Computed values

At the r²SCAN level, an O atom (neighbours Ga at 1.84 Å (which has 4 O), Zn at 1.91 Å (4 O), Zn at 1.97 Å (5 O), In at 2.63 Å (4 O); H at 2.05 Å; 2.05 Å from the defect) at an O vacancy holding one H (charge -1; as H on metal; the missing O was bonded to 1 In, 2 Ga and 1 Zn; nearest metals Zn at 1.6 Å, In at 2.0 Å, Ga at 2.3 Å, In at 3.2 Å and Ga at 3.4 Å) in amorphous InGaZnO4 of low density (5.24 g/cm³) (remark: such values missed their lab check; a learned potential made the glass; it may ionize in a larger cell; metals trap two of the electrons, and in HSE06 such forms are almost never as stable as charge +1; the sign means little, as η is near 1) shows a ¹⁷O C_Q of 2.98 MHz and an EFG tensor asymmetry of 0.89.